Calculated properties

compound & space group & case & theory & vacuum work function [eV] \\
\hline
platinum telluride PtTe & R-3m & 2D form, 2-layer stack & r2SCAN+rVV10 & 4.8 \\